DFT results

We ran DFT (PBEsol) on Sc3RuC4 (Immm) and found that its density of states within about 0.2 eV of the Fermi level is 0.354 states/eV per atom.

When Hf2TiCN2 (I4/mmm) is calculated with DFT-LDA, the density of states within about 0.2 eV of the Fermi level is 0.282 states/eV per atom.

When NiTe (R-3m) is calculated with r2SCAN meta-GGA, the density of states within about 0.2 eV of the Fermi level is 0.633 states/eV per atom and the mean Fermi velocity is 5.420 10⁵ m/s.

We ran DFT (PBEsol) on TiTaSi4 (Amm2) and found that its density of states within about 0.2 eV of the Fermi level is 0.428 states/eV per atom.

We ran DFT-LDA on Pt2NiCuAl5 (P3m1) and found that its density of states within about 0.2 eV of the Fermi level is 0.499 states/eV per atom.

When the (001) surface of WMo2 (Fmmm) (20.2 Å thick film) is calculated with LDA (VWN), the density of states within about 0.2 eV of the Fermi level is 0.742 states/eV per atom.

We ran DFT (PBE) on the (001) surface of Zr2TaC3 (I4/mmm) (13.8 Å thick film) and found that its density of states within about 0.2 eV of the Fermi level is 0.185 states/eV per atom.

When the (100) surface of TiZnTe4 (P2/m) (17.7 Å film) is calculated with DFT (PBEsol), the density of states within about 0.2 eV of the Fermi level is 0.532 states/eV per atom.

We ran DFT-LDA on the (11-20) surface of W2Ag (P-3m1) (9.3 Å thick film) and found that its density of states within about 0.2 eV of the Fermi level is 0.888 states/eV per atom.

We ran DFT (PBE) on the (11-20) surface of AgZn3 (P-6m2) (7.2 Å thick film) (remark: doubtful) and found that its density of states within about 0.2 eV of the Fermi level is 0.263 states/eV per atom.

We ran DFT (PBE) on the (11-20) surface of MoP (P-6m2) (4.9 Å film) (remark: doubtful) and found that its density of states within about 0.2 eV of the Fermi level is 0.391 states/eV per atom.

When the (11-20) surface of TaSi2C3 (P3m1) (7.9 Å thick film) is calculated with DFT (PBEsol), the density of states within about 0.2 eV of the Fermi level is 0.193 states/eV per atom.

When the (11-20) surface of NbSiC2 (P3m1) (9.7 Å thick film) is calculated with DFT (PBEsol), the density of states within about 0.2 eV of the Fermi level is 0.386 states/eV per atom.

When the (11-20) surface of TaWN2 (P-6m2) (4.4 Å thick film) is calculated with DFT (PBE), the density of states within about 0.2 eV of the Fermi level is 0.862 states/eV per atom.

When CeHfN2 (P4/mmm) is calculated with DFT (PBE), the density of states within about 0.2 eV of the Fermi level is 0.691 states/eV per atom and the mean Fermi velocity is 4.113 10⁵ m/s.

We ran vdW-DF-C09 on Ni2Cu5 (C2/m) and found that its density of states within about 0.2 eV of the Fermi level is 0.525 states/eV per atom.

When the (101) surface of theta-Al2Cu (3.7 Å thick film) is calculated with DFT (PBEsol), the density of states within about 0.2 eV of the Fermi level is 0.520 states/eV per atom.

We ran DFT (PBE) on the (11-20) surface of Si3CGe2 (P3m1) (9.1 Å film) (remark: doubtful) and found that its density of states within about 0.2 eV of the Fermi level is 0.157 states/eV per atom.

We ran DFT (PBE) on the (111) surface of fluorite-type cobalt disilicide (Fm-3m) (18.6 Å thick film) and found that its density of states within about 0.2 eV of the Fermi level is 0.493 states/eV per atom.

We ran DFT-LDA on titanium disulphide (P-3m1) and found that its density of states within about 0.2 eV of the Fermi level is 0.208 states/eV per atom and its mean Fermi velocity is 3.582 10⁵ m/s.

When HfTi4N5 (I4/m) is calculated with DFT (PBE), the density of states within about 0.2 eV of the Fermi level is 0.431 states/eV per atom.

We ran DFT (PBEsol) on the (010) surface of NaHfGa8 (C2/m) (4.5 Å thick film) and found that its density of states within about 0.2 eV of the Fermi level is 0.451 states/eV per atom.

We ran r2SCAN meta-GGA on the (101) surface of LaNi2As2 (I4/mmm) (11.4 Å film) and found that its density of states within about 0.2 eV of the Fermi level is 0.701 states/eV per atom.

When ZrTi2N3 (Immm) is calculated with DFT (PBEsol), the density of states within about 0.2 eV of the Fermi level is 0.418 states/eV per atom.